DFT results

With r²SCAN+rVV10, we obtain for the (110) surface of In2GeSe4 in C2/m an E_surf of 0.37 J/m².
Calculations on monoclinic SnMoO3 in Pc with r²SCAN+rVV10 yield a crystallographic density Dx of 6.57 g/cm3, an energy above the convex hull of competing phases of 32 meV/atom, an energy of cohesion of 5.45 eV/atom and a density of states at the Fermi level of 0.13 per eV per atom.
Calculations on the (331) surface of orthorhombic Mn5FeIr3 in Cmcm with DFT-r2SCAN yield an E_surf of 2.02 J/m².
Calculations on Th3BiSb3 in R3c with DFT-HSE06 yield a theoretical smallest direct gap of 0.44 eV and a bandgap calculated with spin–orbit coupling (SOC) of 0.00 eV.